First-principles data

When the hafnium zirconium vanadium selenide HfZrV2Se8 [P2/m] (P = 1 GPa) is calculated with PBEsol+DMFT, the largest lasting moment of a d shell in the paramagnet is 1.021 μB, the largest instantaneous moment of a d shell is 2.008 μB and the mass enhancement of the quasiparticles is 1.956.
When Cr2Ir intermetallic [Cmcm] (-3% (001) biaxial strain) is calculated with PBEsol+DMFT, the largest lasting moment of a d shell in the paramagnet is 0.463 μB, the largest instantaneous moment of a d shell is 2.096 μB and the mass enhancement of the quasiparticles is 1.401.
When D88 Mn5Ge3 ((0001) in-plane biaxial strain of +2.4%, no out-of-plane cell relaxation) is calculated with PBEsol+DMFT, the largest lasting moment of a d shell in the paramagnet is 3.039 μB and the largest instantaneous moment of a d shell is 3.314 μB.
We ran PBEsol+DMFT on the iron germanide Fe13Ge3 [Pm-3m] (-0.75% (001) biaxial strain) and found that its largest lasting moment of a d shell in the paramagnet is 2.296 μB and its largest instantaneous moment of a d shell is 2.564 μB.
When Co2Te [Cmcm] is calculated with PBEsol+DMFT, the largest lasting moment of a d shell in the paramagnet is 0.691 μB, the largest instantaneous moment of a d shell is 1.589 μB and the mass enhancement of the quasiparticles is 2.059.
When PdNi7 intermetallic [P-6m2] is calculated with PBEsol+DMFT, the largest lasting moment of a d shell in the paramagnet is 0.386 μB, the largest instantaneous moment of a d shell is 1.048 μB and the mass enhancement of the quasiparticles is 2.452.
When the hafnium chromium nitride Hf3CrN4 [R-3m] is calculated with PBEsol+DMFT, the largest lasting moment of a d shell in the paramagnet is 1.800 μB and the largest instantaneous moment of a d shell is 2.361 μB.
When Na2MnSiSe4 [P-4] (+1% biaxial strain in the (100) plane, other dimensions held) is calculated with PBEsol+DMFT, the largest lasting moment of a d shell in the paramagnet is 4.762 μB and the largest instantaneous moment of a d shell is 4.788 μB.
When Mn4NiAl5 [P4/mmm] (+1% biaxial strain in the (100) plane) is calculated with PBEsol+DMFT, the largest lasting moment of a d shell in the paramagnet is 2.613 μB and the largest instantaneous moment of a d shell is 3.008 μB.
When Pd4ZnAg2 [Immm] (on the lattice of Pd4Ag2Hg) is calculated with PBEsol+DMFT, the largest lasting moment of a d shell in the paramagnet is 0.017 μB, the largest instantaneous moment of a d shell is 0.560 μB and the mass enhancement of the quasiparticles is 1.016.
When the calcium nickel phosphide Ca2Ni3P [R-3m] is calculated with PBEsol+DMFT, the largest lasting moment of a d shell in the paramagnet is 0.051 μB, the largest instantaneous moment of a d shell is 0.931 μB and the mass enhancement of the quasiparticles is 1.184.
We ran PBEsol+DMFT on the molybdenum vanadium platinum selenide MoVPt2Se8 [P2/m] and found that its largest lasting moment of a d shell in the paramagnet is 1.488 μB, its largest instantaneous moment of a d shell is 2.190 μB and its mass enhancement of the quasiparticles is 2.452.
When Pt3Mn4 intermetallic [R3] (P = 20 GPa) is calculated with PBEsol+DMFT (remark: not the ground state), the largest lasting moment of a d shell in the paramagnet is 1.208 μB, the largest instantaneous moment of a d shell is 2.390 μB and the mass enhancement of the quasiparticles is 2.451.
We ran PBEsol+DMFT on PtTiGeSi [Pmn21] and found that its largest lasting moment of a d shell in the paramagnet is 0.129 μB, its largest instantaneous moment of a d shell is 1.627 μB and its mass enhancement of the quasiparticles is 1.117.
We ran PBEsol+DMFT on Zn2SbTi3O8 [R-3m] (+2% (10-10) biaxial strain) and found that its largest lasting moment of a d shell in the paramagnet is 0.341 μB, its largest instantaneous moment of a d shell is 1.337 μB and its mass enhancement of the quasiparticles is 1.575.
When VMnFeMg intermetallic [P4/nmm] is calculated with PBEsol+DMFT, the largest lasting moment of a d shell in the paramagnet is 2.673 μB and the largest instantaneous moment of a d shell is 3.072 μB.
We ran PBEsol+DMFT on Co3Pd5 intermetallic [P4/mmm] and found that its largest lasting moment of a d shell in the paramagnet is 1.853 μB and its largest instantaneous moment of a d shell is 1.983 μB.
When Co2Ir3NiAl6 [Pm] is calculated with PBEsol+DMFT, the largest lasting moment of a d shell in the paramagnet is 0.321 μB, the largest instantaneous moment of a d shell is 1.349 μB and the mass enhancement of the quasiparticles is 1.428.
We ran PBEsol+DMFT on the vanadium arsenide V3As2 [P4/m] and found that its largest lasting moment of a d shell in the paramagnet is 1.885 μB and its largest instantaneous moment of a d shell is 2.515 μB.
When CuGeOS [P4/nmm] is calculated with PBEsol+DMFT, the largest lasting moment of a d shell in the paramagnet is 0.019 μB, the largest instantaneous moment of a d shell is 0.481 μB and the mass enhancement of the quasiparticles is 1.018.
When the vanadium nickel telluride VNi2Te6 [C2/m] (P = 6 GPa) is calculated with PBEsol+DMFT, the largest lasting moment of a d shell in the paramagnet is 1.657 μB, the largest instantaneous moment of a d shell is 2.382 μB and the mass enhancement of the quasiparticles is 2.313.
When Ba3Fe2PbO9 [P-3m1] is calculated with PBEsol+DMFT, the largest lasting moment of a d shell in the paramagnet is 3.820 μB and the largest instantaneous moment of a d shell is 3.973 μB.
We ran PBEsol+DMFT on Sc3RhCo2 [P4/mmm] and found that its largest lasting moment of a d shell in the paramagnet is 0.223 μB, its largest instantaneous moment of a d shell is 1.414 μB and its mass enhancement of the quasiparticles is 1.423.
We ran PBEsol+DMFT on the platinum nickel silicide Pt2NiSi2 [P3m1] and found that its largest lasting moment of a d shell in the paramagnet is 0.216 μB, its largest instantaneous moment of a d shell is 1.039 μB and its mass enhancement of the quasiparticles is 1.394.
When RuAgF6 [R-3] (-1.2% uniaxial strain along [0001]) is calculated with PBEsol+DMFT, the largest lasting moment of a d shell in the paramagnet is 2.682 μB and the largest instantaneous moment of a d shell is 2.885 μB.
We ran PBEsol+DMFT on the zirconium ruthenium silicide ZrRuSi [Pnma] and found that its largest lasting moment of a d shell in the paramagnet is 0.030 μB, its largest instantaneous moment of a d shell is 1.465 μB and its mass enhancement of the quasiparticles is 1.059.
When Ni4Pt4Cu intermetallic [I4/mmm] (-3% (110) biaxial strain) is calculated with PBEsol+DMFT, the largest lasting moment of a d shell in the paramagnet is 0.351 μB, the largest instantaneous moment of a d shell is 1.044 μB and the mass enhancement of the quasiparticles is 1.718.
We ran PBEsol+DMFT on BaRh3Zn2 intermetallic [P6/mmm] and found that its largest lasting moment of a d shell in the paramagnet is 0.147 μB, its largest instantaneous moment of a d shell is 1.093 μB and its mass enhancement of the quasiparticles is 1.287.
When the titanium iridium silicide TiIrSi [Pnma] (-0.5% strain applied along the [001] axis) is calculated with PBEsol+DMFT, the largest lasting moment of a d shell in the paramagnet is 0.160 μB, the largest instantaneous moment of a d shell is 1.605 μB and the mass enhancement of the quasiparticles is 1.143.
We ran PBEsol+DMFT on NbCu2Al [Fm-3m] and found that its largest lasting moment of a d shell in the paramagnet is 0.257 μB, its largest instantaneous moment of a d shell is 1.786 μB and its mass enhancement of the quasiparticles is 1.161.
When Mn3Co2PtNi2 intermetallic [Fmm2] is calculated with PBEsol+DMFT, the largest lasting moment of a d shell in the paramagnet is 3.182 μB and the largest instantaneous moment of a d shell is 3.426 μB.
When MnAg3Zn4 intermetallic [P4/mmm] is calculated with PBEsol+DMFT, the largest lasting moment of a d shell in the paramagnet is 2.813 μB and the largest instantaneous moment of a d shell is 3.104 μB.